Simulation summary

alpha-alumina (R-3c), C-Cu pair (C_O–Cu_i), charge 0, spin 1/2, about C1 symmetry, nucleus: Cu with 1 C at 1.91 Å, 5 O at 2.04 to 2.10 Å and 2 Al at 2.21 to 2.23 Å, part of the defect and with the most spin by DD-PBE0 on HSE06 geometries (remark: transition-metal guests' couplings missed their lab check; much of the isotropic part may be the PAW potential's error; the orbital term is left out, and may be large) → A_iso(⁶³Cu) 450 MHz
Al7 B1 N8 (Cm), Ni in an interstitial position (Ni_i), ordered alloy by r²SCAN with HSE06 band edges (remark: a lower state may be missing; a charge may not be stable; the carriers may be the host's own) → lowest stable charge state -2 e
antiparallel bilayer of CdI2-structured CaBr2 translating from AbC AcB to AbC BaC stacking, site letters run upward through the stack, cations lowercase and anions uppercase by r²SCAN+rVV10 → unit-cell parameter frozen at the single-layer value 4.223 Å
W2C (P-31m), Be migration by the vacancy mechanism, on W's site, paired with a vacancy of W by r2SCAN meta-GGA (remark: not checked against measurements; activation energies built on it missed their lab check) → Em in the (001) plane 2.54 eV, upper bound on the barrier to 3D long-range migration, Em 2.59 eV, peak energy of the highest impurity–vacancy exchange step, measured from the most strongly bound impurity–vacancy pair 2.34 eV
diffusion of the interstitial B along the Σ5 (210)[001] symmetric tilt grain boundary in fluorite NiSi2 by RPBE (remark: not checked against measurements; some host atoms leave their sites in the lowest form) → E_seg relative to the same defect in bulk NiSi2 (negative = bound) -2.96 eV
amorphous In-Zn oxide (In:Zn = 1:3), In atom (with a share of the trapped electrons; neighbours O at 2.09, 2.14, 2.15 and 2.23 Å; nearest metal Zn at 2.81 Å; 1.99 Å from the defect) at an O vacancy with one H 2.1 Å away (charge -1; as H on metal; the missing O was bonded to 2 In and 2 Zn; the metals nearest to the vacant site are Zn at 1.7 Å, In at 2.0 Å, Zn at 2.3 Å, In at 2.6 Å and Zn at 2.6 Å) by r2SCAN meta-GGA (remark: a learned potential made the glass; it may ionize in a larger cell; metals trap two of the electrons, and in HSE06 such forms are almost never as stable as charge +1) → change in atomic-sphere s occupancy Δns (same atom, with the defect minus without) 0.07
gaseous RuOCl4, name: tetrachlorooxoruthenium by G0W0@ωB97X-D3(BJ)//ωB97X-D3(BJ) (remark: not checked against measurements) → electron binding energy of occupied level 7, numbered downward from the highest with degenerate levels taken together 13.6 eV, electron binding energy of occupied level 8, numbered downward from the highest with degenerate levels taken together 14.3 eV, electron binding energy of occupied level 9, numbered downward from the highest with degenerate levels taken together 15.2 eV, electron binding energy of occupied level 10, numbered downward from the highest with degenerate levels taken together 17.0 eV, electron binding energy of occupied level 11, numbered downward from the highest with degenerate levels taken together 17.4 eV, electron binding energy of occupied level 12, numbered downward from the highest with degenerate levels taken together 25.1 eV
amorphous oxide with a metal composition of In:Ga:Zn = 1:3:6, Zn atom (bonded to 4 O; 3.95 Å from the defect) at interstitial H (charge +1; as a hydroxyl; nearest metals Zn at 2.5 Å, Zn at 2.5 Å, Zn at 2.6 Å, Ga at 3.1 Å and In at 3.6 Å) by r2SCAN meta-GGA (remark: not checked against measurements; a learned potential made the glass; includes a lasting rearrangement of the glass; without the cell's charged background, about 0.2 eV higher per unit of positive charge; with the core hole its sign may differ) → initial-state Zn 1s binding energy relative to the average for zinc in the defect-free film -0.08 eV, initial-state chemical shift of the Zn 1s XPS binding energy from the same atom's defect-free value 0.13 eV
hexagonal lanthanum oxide, Si-Y pair (SiLa–YLa), charge state +1, C1 symmetry, close to Cs by r2SCAN meta-GGA → average distance between the defect Si atom and 4 neighboring O atoms 1.657 Å, total spin moment m_spin 0 μ_B
Si(110) with all top-layer Si atoms singly H-terminated, reaction Si-H* + AlMe3 → Si-AlMe2* + CH4 (ligand exchange on a hydrogen-ended surface), cell area 1.25 nm² by transition-state theory on rev-vdW-DF2//r²SCAN+rVV10 (remark: not checked against measurements) → log10(r/s⁻¹) per free site from the gas at 1 Torr and 100 °C -8.5, log10(r/s⁻¹) per free site from the gas at 1 Torr and 200 °C -6.7, log10(r/s⁻¹) per free site from the gas at 1 Torr and 300 °C -5.5, log10(r/s⁻¹) per free site from the gas at 1 Torr and 400 °C -4.6, log10 of the rate constant (s⁻¹) for reaction from the adsorbed state at 100 °C -1.3, log10 of the rate constant (s⁻¹) for reaction from the adsorbed state at 200 °C 1.7
cubic ZnS (F-43m) with Cl/(Cl+S) = 6.25% (1.6×10²¹ cm⁻³), non-SOC calculation, ordered array of neutral impurities, host at its undoped r2SCAN lattice constants by r2SCAN meta-GGA (remark: the same calculation in HSE06 missed its lab check; the sampled k-points may miss some valleys) → increase in the absorption threshold energy on adding the same number of electrons to the undoped host in jellium 1.297 eV, electron optical mass in the jellium-doped pure host at equal carrier density 0.504 m0, unscreened plasma frequency of the undoped host with the same number of electrons in a jellium background 2.09 eV
monoclinic HfO2 (P21/c), Ba on Hf's site next to Ta on Hf's site, net spin 1 μB at charge 0 and 0 μB at charge -1, in a metastable form at charge -1 by r2SCAN meta-GGA (remark: one charge is never the lowest (negative U); this method missed its lab check) → (0/-) CTL above the VBM 0.75 eV, (0/-) CTL below the CBM 3.83 eV
Al7 Ga1 N8 (Cm), Li at the Al position (LiAl), chemically ordered alloy, 2a site, 4 N neighbors, mean bond length 1.90 Å by DD-RSH-CAM (remark: a lower state may be missing) → PL band width W(300 K) for electron capture by the -1 state 0.65 eV
the aqueous cleavage of the Si-O bond of SiF3-OAl(OH)3⁻ (a cluster model of a silicate of Al) by HF with H3O⁺, 3 further explicit waters, etchant at 1 mol/L, its parts already together, associative path by LC-ωPBE-D3(BJ)/SMD//B3LYP-D4 (remark: this method missed its lab check; the metal has fewer neighbors than in many solids, so may react far more easily than its film; the metal may hold too few waters; forms with a further bridge, which can be much lower, were left out) → Gibbs free energy barrier at 25 °C (largest rise from the reactants or any preceding minimum) 45.5 kJ mol⁻¹, common logarithm of the transition-state theory (TST) rate per bond per second with 1 molar pre-associated etchant at 25 °C 4.8
intermediate in the aqueous cleavage of the Ge-Si bond of GeH3-SiH3 (a cluster model of SiGe) by OH⁻ with N(CH3)4⁺, 3 further explicit waters, etchant at 1 mol/L, its parts already together, direct path with no adduct; at this point: with the bond broken and a new group on the center by B3LYP-D4/C-PCM → r(Ge–Si_leaving) 4.338 Å, germanium–oxygen distance in the new bond 1.827 Å, angle between the newly formed bond and the leaving-group bond 44 °
a single Mn adatom on Ru(10-10) by transition-state theory on RPBE with PBEsol's prefactor (remark: the same calculation in r2SCAN+rVV10 missed its lab check on barriers; the slab's magnetism may be an artefact; only a scale, as the barrier is under 3 kT) → hopping rate per path in the easiest direction at 250 °C 3e+11 s⁻¹, hopping rate per path in the easiest direction at 400 °C 5.3e+11 s⁻¹
vacant O site in amorphous In–Si oxide (In:Si = 5:1), 3 In in the first coordination shell of the O site, averaged over 5 sites by HSE06 hybrid DFT (remark: a learned potential made the glass; not checked against measurements) → Ea,min (single vacancy hop, q = +2) 0.49 eV
molybdenum disilicide (I4/mmm), vacancy-mediated migration of Ga, substitutional on the Si site, paired with a Si vacancy, chemical potentials limited by the elemental phases or spontaneous vacancy formation, competing compounds neglected by RPBE on r²SCAN geometries (remark: the same calculation in r2SCAN missed its lab check; may not be converged with the cell's size; diffusion in real samples may be far faster) → Q with thermal equilibrium vacancies (Mo-rich limit) 2.14 eV, Q with thermal equilibrium vacancies (Si-rich limit) 2.83 eV
gas-phase reaction Rh(C2H4)2Cp + CH3CH2OH = Rh(CH3CH2O)(C2H4)2 + CpH by PBE0-D3(BJ)//ωB97X-D3(BJ) (remark: the same calculation in ωB97M-V missed its lab check on activation energies; the saddle lies below the separated products) → activation enthalpy ΔH‡ at 298 K for the singlet pathway from isolated reactants 122.0 kJ mol⁻¹
3C-gallium phosphide, Sb at the Ga position (SbGa), total magnetic moment 0 μB for q = +2 and 1 μB for q = +1 by DD-r²SCAN + one-dimensional multiphonon theory with HSE06 coupling (remark: other routes probably dominate; such values missed their lab check badly, and real capture can be far faster) → direct non-radiative multiphonon capture cross-section for holes at 300 K, defect initially in charge state +1 2.7e-23 cm²
m-zirconia, W at the Zr position (WZr), charge -1, spin 3/2, about C1 symmetry, nucleus: O with 2 Zr at 2.04 to 2.13 Å and 1 W at 2.12 Å, 2.12 Å from the atom with the most spin by HSE06 hybrid DFT → p-projected spin magnetization within the atom's PAW sphere 0.007 electrons
tetragonal (P42/nmc) Hf0.5Zr0.5O2 with Mg on 6.25% of the cation sites and Nb on 12.5% of the cation sites, stress-free, one quasi-random Hf13Zr13Nb4Mg2O64 cell by GGA-PBEsol (remark: not checked against measurements; the tetragonal cell is distorted, and is tetragonal only on average) → mean optical dielectric constant 5.46
Zn2SiO4 with an amorphous structure, reaction Zn-O + H2 → Zn-H + H-O of one molecule with one Zn-O bond, at a typical 2.07 Å Zn–O bond (attacked Zn with CN = 5 to O, leaving O bound to 1 Si + 3 Zn, angles 96°, 117° and 121° to the bond), at the saddle point by r²SCAN+rVV10 (remark: a learned potential made the glass; reducing the cations instead may be far more favourable; a higher saddle may lie on the way) → attacked-Zn Bader charge 1.15 e, Bader charge q(O) of the leaving atom -1.44 e, net Bader charge on the reacting molecule's attacking H -0.41 e, net atomic charge of the transferred H from Bader analysis 0.59 e
Al4 As1 Sb3 (P-43m), Ge at the Sb position (GeSb), ordered alloy by HSE06 hybrid DFT (remark: spin-orbit coupling matters here, and is left out; may be too deep; not checked against measurements) → (0/-) CTL above the VBM 0.22 eV, (0/-) CTL below the CBM 1.20 eV
bare (110)-oriented Mo, band of the twist of NH2 bonded to two Mo (one mode per cell) at the reacting site before the step NH2* → NH* + H* (earlier: NH2 is adsorbed alone), 1.1 nm² surface cell by r²SCAN+rVV10 (remark: such values missed their lab check in r2SCAN+rVV10) → ω_harm 636 cm⁻¹, harmonic wavenumber with deuterium substituted for hydrogen 451 cm⁻¹
a-InZnO (In:Zn = 5:1), O atom (bonded to 4 In; 3.51 Å from the defect) at an O vacancy with one H 3.4 Å away (charge -1; as H on metal; the missing O was bonded to 3 In and 1 Zn; the metals nearest to the vacant site are In at 1.7 Å, In at 2.0 Å, In at 2.4 Å, In at 2.5 Å and Zn at 3.7 Å) by LAK on r²SCAN geometries (remark: such values missed their lab check; a learned potential made the glass; the structure isn't a minimum in HSE06; it may ionize in a larger cell; metals trap two of the electrons, and in HSE06 such forms are almost never as stable as charge +1) → ¹⁷O C_Q 2.56 MHz
O-deficient, Sr-doped monoclinic Hf0.5Zr0.5O2 (P21/c), 3.12% of cation sites holding Sr and 1.56% of O sites empty for charge neutrality, lattice-matched to the polar phase's (001) plane under +1% biaxial strain, own minimum-energy orientation, cation disorder from a single Zr16Hf15SrO63 SQS by DFT-LDA (remark: not checked against measurements) → ΔE vs. polar Pca21 film -31.1 meV per formula unit
Rh(Me-amd)(CO)2 adsorbed on Rh(111) precovered with 10.2 H per nm², 1.57 nm² cell, Me-amd: N,N'-dimethylacetamidinate by RPBE//rev-vdW-DF2 (remark: the same calculation in rev-vdW-DF2 missed its lab check on clean surfaces; a ligand is bound by another atom than usual) → adsorption energy ΔE_ads (exothermic negative) -0.61 eV, shift in adsorption energy vs. the clean surface (positive if weaker) 0.36 eV
gas-phase ion-pair formation e⁻ + Co(CO)(NO)(thf) → Co(NO)(thf)⁻ (as loosely held pieces) + CO⁺ + e⁻, thf: tetrahydrofuran by ωB97M-V//ωB97X-D3(BJ) (remark: not checked against measurements; spin-contaminated) → thermochemical threshold at 0 K 15.23 eV
silicon carbide (P6_3mc), Si_C at the C core of the basal-plane 90° Shockley partial dislocation, 4H polytype, Burgers vector 1/3⟨1-100⟩, line along ⟨11-20⟩, glide plane (0001), core structure: glide set, with the single-period reconstruction, one defect per 12.3 Å of line by r2SCAN meta-GGA (remark: this method missed its lab check in Si; the clean core has a lower form, which was corrected for) → segregation energy to the dislocation for charge state 0, sign chosen so that positive means attraction 2.45 eV, segregation energy to the dislocation for charge state +1, sign chosen so that positive means attraction 2.96 eV
HfZrO4 (Pc), F on O's site next to Ti on Hf's site, polar orthorhombic phase, Hf and Zr in alternate (001) planes, charge -1, spin 1, on the O site with 2 Hf and 1 Zr at a mean 2.11 Å, about C1 symmetry, nucleus: Hf with 7 O at 2.06 to 2.22 Å, 3.38 Å from the atom with the most spin by PBEsol on HSE06 geometries (remark: hardly checked against measurements for such a metal; the isotropic part lacks core polarization) → ¹⁷⁷Hf isotropic hyperfine parameter a_iso 8.02 MHz, dipolar ¹⁷⁷Hf hyperfine coupling constant T (A∥ = a_iso + 2T) -0.26 MHz
α-cristobalite SiO2(101) with 4.9 single silanols per nm², surface O atom (bonded to Si, and to Zn of the adsorbate; 0.4 Å below the adsorbate-free surface's top heavy atom) beside the adsorbed product of the step O-ZnCl* + Sb(SiMe3)3 → O-Zn(Sb(SiMe3)2)* + SiMe3Cl (earlier: ZnCl2 binds at O-H and loses Cl as HCl), coverage 0.61 per nm² by r²SCAN ΔSCF on r²SCAN+rVV10 geometries (remark: its lab check passed, but had no case like this; the product may have lower forms; less sure, as electrons probably drifted into a level that the hole pulls down) → EB(O 1s) (adsorbate-free surface E_vac = 0, calibrated to one experimental line) 536.25 eV, O 1s binding energy shift relative to the substrate peak -1.73 eV, relaxation contribution to the O 1s chemical shift with respect to the substrate peak -0.77 eV